{"compound": "3C-SiC", "space_group": "F-43m", "system": "In on C's site, charge +2, 3 unpaired electrons, no free-carrier scattering, 1e20 defects/cm³, 300 K, relaxation-time approximation", "method": "HSE06 (partly with r²SCAN force constants) + T-matrix and Boltzmann transport", "remark": "the same calculation in r2SCAN missed its lab check on dopants that give free carriers; the defect's scattering is probably a little low; leaves out scattering by the defect's spin or reorientation; may not be converged in the phonon mesh; from a small supercell, whose images affect the defect strongly", "frequency below which phonons carry 50% of the heat [THz]": 4.5, "phonon mean free path ℓ at which the normalised accumulated κ is 50% [nm]": 210}